First-principles data

aqueous cleavage of the Si-C bond of Si(OH)3-CH2Cl (a cluster model of a low-k film, as made or after a plasma) by water, +3 explicit H2O, pure H2O, associative by DLPNO-CCSD(T)/CBS//B3LYP-D4 plus ωB97M-V/SMD solvation (remark: this method missed its lab check; in ωB97M-V/SMD it lies below a neighboring minimum, so is no barrier from that side) → Gibbs energy of the first transition state relative to the separated reactants (Si-O forms, 25 °C) 56.8 kJ/mol
hydrolysis of the Ge–O bond in the GeO2 cluster model Ge(OH)3-OGe(OH)3 by H2O in aqueous solution, +3 explicit H2O, pure H2O, associative by LC-ωPBE-D3(BJ)/SMD//B3LYP-D4 (remark: this method missed its lab check; in ωB97M-V/SMD it lies below a neighboring minimum, so is no barrier from that side) → Gibbs energy of the first transition state relative to the separated reactants (Ge-O forms, 25 °C) 33.5 kJ/mol, Gibbs energy of the second transition state relative to the separated reactants (H transfer, 25 °C) 44.0 kJ/mol, Gibbs energy of the third transition state relative to the separated reactants (H transfer, 25 °C) 44.2 kJ/mol
hydrolysis of the Ge–O bond in the GeO2 cluster model Ge(OGeH3)(OH)2-OGeH3 by H2O in aqueous solution, +3 explicit H2O, pure H2O, associative by r2SCAN-D4/SMD//B3LYP-D4 (remark: this method missed its lab check; in ωB97M-V/SMD it lies below a neighboring minimum, so is no barrier from that side) → Gibbs energy of the first transition state relative to the separated reactants (Ge-O forms, 25 °C) 28.5 kJ/mol, Gibbs energy of the second transition state relative to the separated reactants (2 H transfers, 25 °C) 40.1 kJ/mol, Gibbs energy of the third transition state relative to the separated reactants (H transfer, 25 °C) 42.8 kJ/mol
Ge-H bond cleavage in GeH(SiH3)F-H (SiGe cluster model) by aqueous HF2⁻, associative pathway, 3 additional explicit waters, etchant concentration 1 mol/L by ωB97M-V/SMD//B3LYP-D4 (remark: this method missed its lab check; no saddle was found, so a constrained structure stands in for it) → Gibbs energy of the first transition state relative to the separated reactants (Ge-F forms, 25 °C) 28.0 kJ/mol